Task: estimate the BEEF-vdW result for a neutral V_Pd center (5-fold site) in Bi4AgPd3Sr2 (P-4m2, no. 115) (30-atom cell, from the pure elements) (remark: doubtful: it includes the strain energy of another functional's geometry).
Answer: ΔEf 0.2 eV

Task: estimate the HSE06 result for WMoGe2 (P-6m2).
Answer: electronic density of states near the Fermi level (within about 0.2 eV) 0.259 states/eV per atom and mean Fermi speed 5.415 10⁵ m/s

Task: estimate the PBEsol result for Sc3AsTe3 (P21/m).
Answer: ΔHf -1.3 eV per atom

Q: What does BEEF-vdW give for Hf2Cr2C3 (P-1, no. 2)?
A: The electronic density of states near the Fermi level (within about 0.4 eV) is 0.572 states/eV per atom.

Task: estimate the HSE06 result for the (101) facet of CuScOS (P4/nmm, no. 129) (16.5 Å film).
Answer: ionisation energy 5.0 eV

Q: What does HSE06 give for AlCuNb (I4mm, no. 107)?
A: The calculated band gap Eg is 0.0 eV.

Task: estimate the r2SCAN result for Ti3HfC2Si2 (Pm, no. 6).
Answer: electronic density of states near the Fermi level (within about 0.4 eV) 0.426 states/eV per atom

Task: estimate the r2SCAN result for GaMn4Hf5 (P4/mmm, no. 123).
Answer: volume per atom 18 Å³/atom

Q: What does SevenNet-l3i5 (machine-learned potential) give for the (001) surface of TiPdP (Pnma) (14.6 Å film)?
A: The surface energy per unit area is 1.2 J/m².

Task: estimate the HSE06 result for β-aluminum titanate (Cmcm, no. 63).
Answer: calculated band gap Eg 4.7 eV

Task: estimate the HSE03 result for Ir2Ti (C2/m, no. 12).
Answer: electronic density of states near the Fermi level (within about 0.4 eV) 0.421 states/eV per atom

Task: estimate the r2SCAN+D3(BJ) result for PtHfS2Se2 (P3m1, no. 156).
Answer: lattice constant a 3.651 Å and lattice constant c 11.41 Å

Task: estimate the PBEsol result for the (001) facet of FeTlBr3 (Pnma, no. 62) (22.6 Å film).
Answer: electronic density of states near the Fermi level (within about 0.2 eV) 0.783 states/eV per atom, spin polarization around the Fermi energy -100 % and highest spin moment of any atom 3.476 Bohr magnetons

Q: What does r2SCAN give for Al substituting for B in Mn2Co21B6 (Fm-3m) (1 in 6)?
A: The lattice constant a is 10.56 Å, the mean dopant–neighbour distance over the 8 closest atoms is 2.269 Å and the relative change in volume per atom is 4.394 %.

Task: estimate the HSE06 result for a neutral Au_Mg center in AuMg3N (Pm-3m, no. 221) (40-atom cell).
Answer: electronic density of states near the Fermi level (within about 0.4 eV) 0.272 states/eV per atom

Task: estimate the PET-OMat-S (machine-learned potential) result for GaAl4Ni18Si (I4/mmm, no. 139).
Answer: modulus of rigidity (Hill average) 84.23 GPa, modulus of elasticity (Hill average) 220.1 GPa, highest phonon frequency at q = 0 for the cell used in the calculation 343.5 cm^-1, enthalpy of mixing ΔH_mix from the P4/mmm end members Ni9Al2Si and Ni9Al2Ga 1.582 meV atom⁻¹, Poisson's ratio from the Hill-averaged bulk and shear moduli 0.307 and aggregate compressional wave velocity VP 6.216 km/s